Calculated properties

## substrate-free ZrO₂ film 8 cation layers thick, cut parallel to the (111) plane of the monoclinic P21/c crystal, bare
r2SCAN+rVV10 results
remark: not checked against measurements
effective CN in cation plane 1, numbered from the surface inward and averaged over both faces: 5.5
effective CN in cation plane 2, numbered from the surface inward and averaged over both faces: 6.7
effective CN in cation plane 3, numbered from the surface inward and averaged over both faces: 6.7
effective CN in cation plane 4, numbered from the surface inward and averaged over both faces: 6.7

## a free-standing (110) film of 8 cation layers cut from polar orthorhombic (Pca21) HfO2, polar axis c, with 3 × (O added as a peroxide) on each face per 36 Å² cell
r2SCAN+rVV10 results
remark: not checked against measurements
cation layer 1 effective coordination number (layers numbered from the higher-vacuum-level side): 6.1
cation layer 2 effective coordination number (layers numbered from the higher-vacuum-level side): 7.1
cation layer 3 effective coordination number (layers numbered from the higher-vacuum-level side): 6.8
cation layer 4 effective coordination number (layers numbered from the higher-vacuum-level side): 6.8
cation layer 5 effective coordination number (layers numbered from the higher-vacuum-level side): 6.8
cation layer 6 effective coordination number (layers numbered from the higher-vacuum-level side): 6.8

## a free-standing (001) film of 6 cation layers cut from monoclinic (P21/c) Hf0.5Zr0.5O2, Hf and Zr in alternate planes, with 1 × (3 O replaced by 2 N) on each face per 27 Å² cell
r2SCAN+rVV10 results
remark: not checked against measurements
cation layer 1 effective coordination number (layers numbered from the higher-vacuum-level side): 4.9
cation layer 2 effective coordination number (layers numbered from the higher-vacuum-level side): 5.7
cation layer 3 effective coordination number (layers numbered from the higher-vacuum-level side): 6.8
cation layer 4 effective coordination number (layers numbered from the higher-vacuum-level side): 6.8
cation layer 5 effective coordination number (layers numbered from the higher-vacuum-level side): 5.9
cation layer 6 effective coordination number (layers numbered from the higher-vacuum-level side): 4.9